We ran PET-OMat-S (machine-learned potential) on La₂Al₂Se₃S (Pm, monoclinic) and found that its bulk elastic modulus is 54 GPa.
When LaPdZnSi₂ (I4̄m2, tetragonal) is calculated with HSE, the bulk elastic modulus is 112 GPa.
We ran SevenNet-l3i5+D3(BJ) (machine-learned potential) on CaSb₂S₄ (R3̄m, rhombohedral) and found that its bulk elastic modulus is 47 GPa.
When Mo₄C₃ (Cmmm, orthorhombic) is calculated with GGA-PBEsol, the bulk elastic modulus is 339 GPa.
When PtCo2Pd (P4mm) is calculated with GGA-PBEsol, the bulk elastic modulus is 237 GPa.
When Sr₃OS₂ (P3̄m1, trigonal) is calculated with GGA-PBEsol, the bulk elastic modulus is 61 GPa.
We ran HSE06+D3(BJ) on AgGaP₂Se₅S (P1, triclinic) and found that its bulk elastic modulus is 36 GPa.
We ran GGA-PBEsol on SrRuRhSi₂ (I4̄m2, tetragonal) and found that its bulk elastic modulus is 101 GPa.
We ran SevenNet-0 (machine-learned potential) on Y₂Ag₃ (I4/mmm, tetragonal) and found that its bulk elastic modulus is 70 GPa.
We ran GGA-PBEsol on YInOSe2 (P4/nmm) and found that its bulk elastic modulus is 77 GPa.
We ran MACE-MPA-0 (machine-learned potential) on Cs₄RbCuO₂S (P4/mmm, tetragonal) and found that its bulk elastic modulus is 22 GPa.
We ran PET-OMAD-S (machine-learned potential) on Ga5AlAs4Sb2 (P3m1) and found that its bulk elastic modulus is 58 GPa.
We ran MACE-MPA-0+D3(BJ) (machine-learned potential) on AgIn₂S₃I (Cm, monoclinic) and found that its bulk elastic modulus is 31 GPa.
When Cd₂HgZnS₄ (Pmm2, orthorhombic) is calculated with Stillinger-Weber (force field), the bulk elastic modulus is 65 GPa.
When CoPb2 (I4/mcm) is calculated with PET-OMat-S (machine-learned potential), the bulk elastic modulus is 48 GPa.
We ran SevenNet-l3i5 (machine-learned potential) on MoCo₂Au₂ (P3̄m1, trigonal) and found that its bulk elastic modulus is 193 GPa.